Q: What does HISS give for a two-dimensional structure of Nb₂Sn₃S₁₀ [C2/m, no. 12] (1 monolayer) (remark: doubtful: differences from other cells or methods may come from unequal k-meshes, smearings or other settings)?
A: The calculated electronic band gap is 0.52 eV.

Q: What does HSE06 give for the (110) facet of ScNi₅Al₄ [P4/mmm, no. 123] (4.1-Å-thick slab)?
A: The calculated electronic band gap is 0.00 eV.